Q: What does DFT-HSE06 give for O interstitial near the m-ZrO2(001)/a-SiO2 interface (d = 4.1 Å from interface 1 into a-SiO2, bonding: 2 Si (q = 0), 2 Si (q = -2)) (remark: one site in one model; a metastable level; the defect moves or rebonds away from this site; this method missed its lab check; includes rebonding)?
A: The vertical charge-transition level from -1 to 0, measured from the m-ZrO2 valence-band maximum is 0.29 eV, the reorganisation energy released in charge state 0 after vertical charge transition from -1 is 3.26 eV and the configuration coordinate displacement ΔQ for the 0/-1 transition is 11.2 amu^½ Å.